DFT results

Compound; Symmetry; System; Functional; Result
NbAs2; C2/m; Li substituting for As (8-fold site), 1 in 24; r²SCAN; substitution energy 2.20 eV
Hg2ZnSTe2; P3m1; (11-20) surface, 4.4 Å film; HSE06; computed band gap 2.35 eV
Ba4PtP; -; (001) film, about 10 Å thick (on the ordered crystal's own axes), with Pd for the outermost Pt; r²SCAN; density of states within about 0.2 eV of the Fermi level 0.832 states/eV per atom
Co5Cu2Al7; P4/mmm; Ir substituting for Co (site 2 of 3), 20% Ir; r²SCAN; "spin polarisation near the Fermi level 11.11 %; net spin moment of the cell 2.148 μB; largest spin moment on one atom 0.762 μB"